| Crystal | Space group | Case | Method | Remark | Result |
|---|---|---|---|---|---|
| tetragonal Na2TlNbO4 | I-42m | - | GGA-PBEsol | - | lowest optical phonon at the zone centre (negative if imaginary) -37.66 cm⁻¹; mean electronic relative permittivity 3.903; long-wavelength refractive index (mean over directions) 1.976; birefringence (extraordinary less ordinary index) -0.013 |
| trigonal Cr2Nb2C3Si | P3m1 | Sn_Si center (12-fold site), with 25% tin | DFT-LDA | doubtful | density of states within about 0.4 eV of the Fermi level 0.771 states/eV per atom; spin polarisation near the Fermi level 19.03 %; net spin moment of the cell 6.884 μB; largest spin moment on one atom 1.504 μB |
| tetragonal Ta3Nb4 | I4/mmm | (110) surface, 4.6 Å thick | GGA-PBEsol | doubtful | density of states within about 0.2 eV of the Fermi level 1.413 states/eV per atom |
| LaAg2SnGe | I4mm | - | PET-OMAD-S (machine-learned potential) | without LO-TO splitting | top optical phonon 219 cm⁻¹ |
| cubic V7Co | Im-3m | - | r2SCAN meta-GGA | - | density of states within about 0.4 eV of the Fermi level 1.252 states/eV per atom |
| orthorhombic Fe2Pd7 | Fmmm | - | GGA-PBEsol | - | net moment 0.96 μB per atom |
| orthorhombic Rh2Pt | Pnma | (100) surface, 8.1 Å thick | r2SCAN+SOC | - | work function 4.72 eV |
| monoclinic RuBiSb | P21/c | - | HSE06 hybrid DFT | - | calculated band gap 0.31 eV |
| Ba2MnB2O6 | C2/m | - | r2SCAN meta-GGA | not the ground state | calculated band gap 3.04 eV |
| KFeCl4 | P21/c | (001) surface, 4.9 Å film | r2SCAN+rVV10 | - | ionization potential 7.64 eV |
| Sc3GaAl4N8 | Cm | neutral N vacancy (site 2 of 8), 32-atom cell | HSE06 hybrid DFT | doubtful | calculated widest gap near the Fermi level 1.101 eV; net spin moment of the cell 0.333 μB; largest spin moment on one atom 0.026 μB |
| orthorhombic TaPt2 | Pnma | (001) surface, 17.0 Å thick | GGA-PBEsol | - | work function 4.24 eV |
| PtNiZn3 | C2/c | (010) surface, 13.6 Å film | HSE06 hybrid DFT | - | work function 3.65 eV |
| monoclinic Ga2Al2PAs3 | Cm | - | r2SCAN meta-GGA | - | lattice constant a 11.23 Å; lattice constant b 7.951 Å; lattice constant c 9.733 Å |
| monoclinic CaCrF5 | C2/c | - | r2SCAN+rVV10 | - | calculated widest gap near the Fermi level 2.420 eV; calculated gap between filled and empty levels 2.420 eV |
| orthorhombic Ag2CdSnS2Se2 | Fmm2 | As_S center, substitution level 1/8 | SevenNet-0 (machine-learned potential) | - | substitution energy 0.93 eV |